First-principles data

| Formula | Space group | Theory | Remark | Result |
|---|---|---|---|---|
| Au1 Cu1 Pd2 | R3m | DFT (r2SCAN) | - | number of 4d electrons per palladium atom in filled states 9.4; occupied Pd 4d band center relative to the Fermi level -2.37 eV; number of 3d electrons per copper atom in filled states 9.8; occupied Cu 3d band center relative to the Fermi level -2.04 eV; number of 5d electrons per gold atom in filled states 9.7; occupied Au 5d band center relative to the Fermi level -4.18 eV |
| CaAuScS3 | Cmcm | DFT (r2SCAN) | - | convex hull distance ΔE_hull 127 meV/atom; cohesive energy 4.71 eV per atom; mass per unit volume 4.70 g/cm3; formation energy with SOC -1.636 eV per atom |
| rhenium trichloride (ReCl3) | R-3m | hybrid DFT (HSE06) | - | calculated energy band gap 1.52 eV |
| Ca2 Si1 Te4 | Pnma | r2SCAN+rVV10 | - | V/N 35.1 Å3/atom |
| GeH2SI2 | Cmc21 | r2SCAN+rVV10 | - | number of 4s electrons per germanium atom in filled states 1.9; Ge 4s-band center vs. VBM (occupied states) -6.63 eV; number of 4p electrons per germanium atom in filled states 1.9; number of 1s electrons per hydrogen atom in filled states 0.6; H 1s-band center vs. VBM (occupied states) -7.13 eV; number of 3p electrons per sulfur atom in filled states 4.2 |
| Pd1 Sb4 Si2 Ti8 | I-42m | DFT (r2SCAN) | - | number of 5s electrons per antimony atom in filled states 1.5; occupied Sb 5s band center relative to the Fermi level -10.18 eV; number of 5p electrons per antimony atom in filled states 3.7; occupied Sb 5p band center relative to the Fermi level -3.55 eV |
| Mn5Co8Ga3 | R-3m | DFT (r2SCAN) | metallic, and in good metals electrons carry most of the heat | bulk/shear modulus ratio 1.68; speed of sound (longitudinal) 6.07 km/s; shear-wave speed c_s 3.50 km/s; average elastic wave velocity v_m 3.88 km/s; Debye temperature 509 K; minimum lattice thermal conductivity 1.4 W/(m K) |
| F2 Po1 Ra2 | I4/mmm | r2SCAN+rVV10 | - | V/N 29.6 Å3/atom |